V3O2F6 [P-1]
functional: r2SCAN+U
effective density of states for holes at room temperature: 5.4e+20 per cm³
energy offset ΔE to the next same-spin valence band: 0.03 eV
magnitude of the VBM offset between spin channels: 2.42 eV

KSrMnCl5 [C2/c]
functional: r2SCAN+U+rVV10
effective density of states for holes at room temperature: 7.4e+19 per cm³
energy offset ΔE to the next same-spin valence band: 0.01 eV
magnitude of the VBM offset between spin channels: 0.60 eV

NpBrClF [R3m]
functional: r2SCAN+rVV10
effective density of states for holes at room temperature: 1.1e+21 per cm³
energy offset ΔE to the next same-spin valence band: 0.00 eV
magnitude of the VBM offset between spin channels: 2.12 eV

Tl2MnFeCl6 [C2/m]
functional: r2SCAN+U+rVV10
effective density of states for holes at room temperature: 3.8e+20 per cm³
energy offset ΔE to the next same-spin valence band: 0.49 eV
magnitude of the VBM offset between spin channels: 0.81 eV

EuZnAsH [P3m1]
functional: r2SCAN
effective density of states for holes at room temperature: 9.5e+18 per cm³
energy offset ΔE to the next same-spin valence band: 0.24 eV
magnitude of the VBM offset between spin channels: 1.50 eV

UTiF6 [Immm]
functional: r2SCAN+U
effective density of states for holes at room temperature: 1.2e+21 per cm³
energy offset ΔE to the next same-spin valence band: 0.00 eV

EuGa2(SeO3)4 [P2/m]
functional: r2SCAN
effective density of states for holes at room temperature: 1.3e+21 per cm³
energy offset ΔE to the next same-spin valence band: 0.00 eV

K4VS4 [P42/nmc]
functional: r2SCAN+rVV10
effective density of states for holes at room temperature: 6.7e+20 per cm³
energy offset ΔE to the next same-spin valence band: 0.00 eV
magnitude of the VBM offset between spin channels: 1.54 eV

Rb2Pt3US6 [Fmmm]
functional: r2SCAN
effective density of states for holes at room temperature: 1.2e+20 per cm³
energy offset ΔE to the next same-spin valence band: 0.06 eV
magnitude of the VBM offset between spin channels: 0.68 eV

CdInVF6 [C2]
functional: r2SCAN+U
effective density of states for holes at room temperature: 2.7e+20 per cm³
energy offset ΔE to the next same-spin valence band: 0.10 eV
magnitude of the VBM offset between spin channels: 0.61 eV

EuB2H6 [C2/m]
functional: r2SCAN
effective density of states for holes at room temperature: 9.2e+20 per cm³
energy offset ΔE to the next same-spin valence band: 0.00 eV
magnitude of the VBM offset between spin channels: 2.78 eV

MnSnSbO6 [C2/c]
functional: r2SCAN+U
effective density of states for holes at room temperature: 5.3e+19 per cm³
energy offset ΔE to the next same-spin valence band: 0.20 eV
magnitude of the VBM offset between spin channels: 0.20 eV